DFT results

Within r2SCAN+rVV10, a top Al atom (originally bonded to 3 O) carrying 3 hfac (the surface has 3 H on its O atoms) on bare amorphous Al2O3 (1.11 nm² cell) (remark: a state may be metastable; crowded by its periodic images; one patch of a glass that a learned potential made) is found to have an atoms-in-molecules (AIM) Bader charge of Al of 2.62 e, a net Bader charge of all ligands of -2.73 e, an outward shift of the Al atom of 2.02 angstrom, a d_min(Al–surface) of 1.84 angstrom and a CN of Al to the surface (remaining bonds, excluding ligands) of 2.

Within DFT (r2SCAN), interstitial Al in B4C (Cm) is found to have a Bader charge of the Al atom in charge state +3 of 2.49 e, a Bader charge of the Al atom in charge state +2 of 2.49 e, a Bader charge of the Al atom in charge state +1 of 2.48 e, a Bader charge of the Al atom in charge state -1 of 2.46 e and a Bader charge of the Al atom in charge state -2 of 2.41 e.